PBEsol run on Mg₆SSe₅ [No. 146] finished: hole mass (harmonic mean over directions) = 0.571 m_e, shear modulus (Hill average) = 14.95 GPa, Young's modulus (Hill average) = 40.70 GPa, elastic constant C11 = 71.00 GPa, elastic constant C12 = 42.00 GPa
PBEsol run on SiCO₄ [No. 4] finished: mean electron effective mass = 0.59 electron masses
MACE-MPA-0 (machine-learned potential) run on BaSrRu₂O₆ [No. 225] finished: shear modulus (Hill average) = 60.95 GPa, Young's modulus (Hill average) = 162.8 GPa, elastic constant C11 = 230.1 GPa, elastic constant C12 = 132.1 GPa, elastic constant C44 = 70.55 GPa, Poisson's ratio (Hill average) = 0.335
PBE run on HfWO₄ [No. 7], (010)-plane biaxial strain: +1.6% finished: density of states within about 0.4 eV of the Fermi level = 0.385 states/eV per atom, energy relative to the unstrained cell = 6.123 meV/atom, mean in-plane stress, positive in tension = 5.634 GPa
PBE run on ordered Sc₀.₅Al₀.₅N [No. 123], (001)-plane biaxial strain: +1% finished: energy relative to the unstrained cell = 2.470 meV/atom, mean in-plane stress, positive in tension = 3.943 GPa
WC run on ordered Sn₀.₂₅Ge₀.₇₅O₂ [No. 65] finished: hole mass (harmonic mean over directions) = 1.404 m_e
PET-OMAD-S (machine-learned potential) run on InGaSTe₂, two-dimensional structure finished: formation energy = -0.24 eV per atom
PET-OMAD-S (machine-learned potential) run on ordered GaP₀.₅Sb₀.₅ [No. 115], (001)-plane biaxial strain: +2% (remark: without LO-TO splitting) finished: highest zone-center phonon frequency = 310 cm⁻¹
r2SCAN run on GeSSe, two-dimensional structure finished: formation energy = -0.19 eV per atom
r2SCAN run on MnFe2Ni9 [P-3m1], +1.5% biaxial strain in the (0001) plane, other dimensions held finished: computed band gap = 0.00 eV
PBEsol run on antiperovskite Ti₃InC [No. 221] finished: lattice constant a = 4.200 Å, density = 6.062 g/cm³, mean distance to the nearest neighbour = 2.274 Å [experimental value: a = 4.199 Å (perovskite)]
PBE run on ordered Hf₀.₄Zr₀.₆C [No. 166], (101̄0)-plane biaxial strain: -1% finished: strain normal to the (10-10) plane = 0.517 %